First-principles data

| Crystal | Space group | Case | Method | Calculated band gap E$_g$ [eV] |
|---|---|---|---|---|
| CsCuC$_2$ | P4/mmm, No. 123 | - | HSE06 hybrid DFT | 2.96 |
| InB7N8 | Imm2 | - | r2SCAN+D3(BJ) | 0.00 |
| La$_2$SbSe | R$\bar{3}$m, No. 166 | - | HSE06 hybrid DFT | 0.00 |
| Rb$_2$KCu$_3$P$_2$ | R$\bar{3}$m, No. 166 | - | HSE12 | 2.37 |
| La$_4$ZnCd$_2$HgSi$_4$ | C2, No. 5 | under 6 GPa | BLYP | 0.00 |
| K$_2$SrBe$_2$F$_8$ | R$\bar{3}$m, No. 166 | - | DFT (PBEsol) | 7.29 |
| C18H16O2 | P21/c | - | SCC-DFTB+LJ (tight binding) | 3.13 |
| TiRh$_2$Al | Fm$\bar{3}$m, No. 225 | with the lattice vectors of TiCo$_2$Al | HSE06 hybrid DFT | 0.00 |
| Ge2SiC | R-3m | - | rev-vdW-DF2 | 0.00 |
| La$_2$NiAs | Pnma, No. 62 | - | HSE12 | 0.00 |
| SnPd$_2$SeS$_2$ | C2/m, No. 12 | - | r2SCAN meta-GGA | 0.00 |
| NbMo$_3$Co$_3$ | P$\bar{6}$m2, No. 187 | -2.25% strain along the [11$\bar{2}$0] axis, no transverse cell relaxation | HSEsol | 0.00 |